DFT results

Within r2SCAN+rVV10 with HSE06 band edges, I4/mmm WSi2(110) on I4/mmm BaO2(001) (remark: this method failed a lab check: a barrier's change between two metals on one substrate) is found to have an Ec − EF at the interface of 1.89 eV and an EF − Ev at the interface of 1.97 eV. LaPb₃(110) deposited on Ca₃AsN(100) was studied in r2SCAN+rVV10 with HSE06 band edges (remark: this method failed a lab check: a barrier's change between two metals on one substrate), where its Ec − EF at the interface equals 0.960 eV and its EF − Ev at the interface equals 0.671 eV. Within r2SCAN+rVV10 with HSE06 band edges, hexagonal La(0001) deposited on BaMg₂As₂(0001), coincidence cell 2 (remark: this method failed a lab check: a barrier's change between two metals on one substrate) is found to have an Ec − EF at the interface of 0.146 eV and an EF − Ev at the interface of 1.43 eV. Immm Nb3B4(101) on Ia-3 In2O3(110) was studied in r2SCAN+rVV10 with HSE06 band edges (remark: this method failed a lab check: a barrier's change between two metals on one substrate), where its Ec − EF at the interface equals -0.239 eV and its EF − Ev at the interface equals 2.84 eV. 1L WSi₂N₄ in contact with Au(100) was studied in r2SCAN+rVV10 with HSE06 band edges (remark: this method failed a lab check: a barrier's change between two contacts, against spectra), where its Ec − EF at the interface equals 1.50 eV and its EF − Ev at the interface equals 1.20 eV. Within r2SCAN+rVV10 with HSE06 band edges, Gd₂BiO₂(001) deposited on Sb₂Se₃(100) (remark: this method failed a lab check: a barrier's change between two metals on one substrate; 4f levels left out) is found to have an Ec − EF at the interface of 1.15 eV and an EF − Ev at the interface of 0.194 eV. P63/mmc V2AlC(0001) on F-43m ZnS(110), fit 3 was studied in r2SCAN+rVV10 with HSE06 band edges (remark: this method failed a lab check: a barrier's change between two metals on one substrate), where its Ec − EF at the interface equals 0.812 eV and its EF − Ev at the interface equals 2.59 eV. Within r2SCAN+rVV10 with HSE06 band edges, TiN(100) deposited on Si(100) (remark: this method failed a lab check: a barrier's change between two metals on one substrate) is found to have an Ec − EF at the interface of 0.652 eV and an EF − Ev at the interface of 0.464 eV. Experiment gives TiN on Si a Schottky barrier for electrons of 0.488 eV (n-type) and a Schottky barrier for holes of 0.69 eV (p-type, as-deposited reactively sputtered TiN film). Within r2SCAN+rVV10 with HSE06 band edges, 1L PtSe₂ in contact with NbN(100) (remark: this method failed a lab check: a barrier's change between two contacts, against spectra) is found to have an Ec − EF at the interface of 0.629 eV and an EF − Ev at the interface of 1.11 eV. Au(111) deposited on SiC(110) (F4̄3m) was studied in r2SCAN+rVV10 with HSE06 band edges (remark: this method failed a lab check: a barrier's change between two metals on one substrate), where its Ec − EF at the interface equals 0.594 eV and its EF − Ev at the interface equals 1.63 eV. In the lab, Au on SiC (4H) shows a Schottky barrier for electrons of 1.73 eV (Si face, zero-field barrier, I-V) and a Schottky barrier for holes of 1.49 eV ((0001) face, p-type, C-V). PrMg₂(100) deposited on SnF₃(100) was studied in r2SCAN+rVV10 with HSE06 band edges (remark: this method failed a lab check: a barrier's change between two metals on one substrate; 4f levels left out), where its Ec − EF at the interface equals 0.359 eV and its EF − Ev at the interface equals 3.61 eV. Within r2SCAN+rVV10 with HSE06 band edges, Ti₃B₄(001) deposited on RbLaO₂(101̄4), coincidence cell 2 (remark: this method failed a lab check: a barrier's change between two metals on one substrate) is found to have an Ec − EF at the interface of 0.511 eV and an EF − Ev at the interface of 4.23 eV. an Er/AlGaSb₂(110) Schottky junction was studied in r2SCAN with HSE06 band edges (remark: this method failed a lab check: a barrier's change between two contacts on one III–V crystal; this method failed a lab check: a barrier's change between two nitrides or other such compounds on Si or Ge; 4f levels left out), where its Ec − EF at the interface equals 0.244 eV and its EF − Ev at the interface equals 0.604 eV. P42/mnm TaO2(110) on Cmcm BaPdS2(010) was studied in r2SCAN+rVV10 with HSE06 band edges (remark: this method failed a lab check: a barrier's change between two metals on one substrate), where its Ec − EF at the interface equals 0.407 eV and its EF − Ev at the interface equals 0.795 eV. Within r2SCAN+rVV10 with HSE06 band edges, Cd(0001) on PbF2(111) (fluorite structure) is found to have an Ec − EF at the interface of 1.85 eV. Within r2SCAN+rVV10 with HSE06 band edges, Au(100) deposited on CuScO₂(112̄0), coincidence cell 2 (remark: this method failed a lab check: a barrier's change between two metals on one substrate) is found to have an Ec − EF at the interface of 2.71 eV and an EF − Ev at the interface of 0.947 eV.